Calculations on Zr2TiVN4 (#156) (using the Zr2TiNbN4 cell parameters) with r2SCAN (remark: doubtful) yield a resistivity from phonons at 300 K (in the basal plane) of 255.3 μΩ cm, a resistivity from phonons at 300 K (along c) of 86.05 μΩ cm, an electron-phonon coupling constant λ of 1.278 and an electrons' mean free path at 300 K of 1.321 nm.
Calculations on ordered TaW0.5Mo1.5 (#123) with r2SCAN yield a resistivity from phonons at 300 K (in the basal plane) of 4.245 μΩ cm, a resistivity from phonons at 300 K (along c) of 4.936 μΩ cm, an electron-phonon coupling constant λ of 0.201 and an electrons' mean free path at 300 K of 21.37 nm.